First-principles data

crystal, space group, theory, density of states N(E) averaged over approximately E_F ± 0.2 eV [states/eV per atom], maximum spin magnetic moment on a single atom [μB]
NbReS4, P-6m2, LDA (VWN), 0.748, 0.000